Calculated properties

alpha-quartz SiO2 (space group P3221), vacancy of Si, charge -1, spin 1/2, about C1 symmetry, nucleus: O with 2 Si at 1.60 to 1.78 Å, part of the defect, 3.0 Å from the atom with the most spin
functional: PBEsol on HSE06 geometries
remark: this charge is never the stable one
a_iso(¹⁷O): -0.41 MHz
uniaxial hyperfine constant b of the oxygen-17 nucleus (A∥ = a + 2b): -0.82 MHz
¹⁷O quadrupole coupling constant: -6.81 MHz
net spin within the atom's Voronoi cell: 0.002 electrons

HfO2 (space group Pca21), Si on Hf's site, charge -1, spin 1/2, about C1 symmetry, nucleus: O with 3 Hf at 2.08 to 2.14 Å, 2.6 Å from the atom with the most spin
functional: HSE06
remark: the electron may be partly the host's own
a_iso(¹⁷O): -49.4 MHz
uniaxial hyperfine constant b of the oxygen-17 nucleus (A∥ = a + 2b): -5.08 MHz
¹⁷O quadrupole coupling constant: -1.25 MHz
electric field gradient asymmetry parameter: 0.54
net spin within the atom's Voronoi cell: 0.051 electrons
atomic s spin population ρ_s (PAW sphere): 0.005 electrons